Calculated properties

formula, method, remark, "adatom adsorption energy at the lower step edge, referenced to the isolated atom (negative if bound) [eV]"
"a single Cu adatom at a B step (with a triangular microfacet), with In in every second site of its edge, of Cu(111)", RPBE, "the same calculation in r2SCAN+rVV10 missed its lab check on metal adatoms; the adatom is metastable, as it's lower once it enters or rearranges the surface; the added element's arrangement is assumed", -2.774
"a single Rh adatom at an A step (with a square microfacet), with Bi in every second site of its edge, of Rh(111)", r2SCAN+rVV10, "this method missed its lab check on metal adatoms; the adatom is metastable, as it's lower once it enters or rearranges the surface; the slab's magnetism may be an artefact; the added element's arrangement is assumed", -5.058